Simulation summary

According to B3LYP, monoclinic Hf2Mg2O8Sn [C2/m, no. 12] has a computed bandgap of 5.74 eV. According to r²SCAN, rock-salt CdO (+0.75% uniaxial strain parallel to [001]) has a computed bandgap of 0.00 eV. Experimentally, unstrained CdO (rocksalt, Fm-3m) has a band gap of 0.84 eV (300 K, indirect). At the r²SCAN level, rhombohedral LiO6OsSb2 [R3, no. 146] (at the lattice parameters of LiOsBi2O6) shows a computed bandgap of 0.00 eV. According to HSE12, NiMo [Pm-3m] has a computed bandgap of 0.00 eV. At the GGA-PBEsol level, tetragonal CrCu3 [I4/mmm, no. 139] (at the lattice parameters of CrAu3) shows a computed bandgap of 0.00 eV. According to GLLB-SC, monoclinic Al4As2CdP2S [Pm, no. 6] (ε_biax = +1.5% in the (001) plane) has a computed bandgap of 2.67 eV. At the GW (G₀W₀@r²SCAN) level, orthorhombic ordered In0.4Ga0.6As [Imm2, no. 44] shows a computed bandgap of 0.87 eV. Experimentally, In0.4Ga0.6As (alloy, F-43m) has a band gap of 0.9 eV (polycrystal, direct, n-type, extrapolated to 0 K, optical absorption). According to GW (G₀W₀@r²SCAN), YNbS4 [I41/a] has a computed bandgap of 1.94 eV. At the BLYP level, Ru2Ta2C3 [C2/m] (on the lattice of Cr2Ta2C3) shows a computed bandgap of 0.00 eV. According to B3LYP, monoclinic C6H4BrNO [P2_1, no. 4] (at 2 GPa) has a computed bandgap of 2.90 eV. According to LDA, CuC2N3 [Pnma] (+2% biaxial strain in the (001) plane) has a computed bandgap of 3.09 eV. According to HSE12+SOC, Li2ThBi2 [P-3m1] (at 1 GPa) has a computed bandgap of 0.15 eV.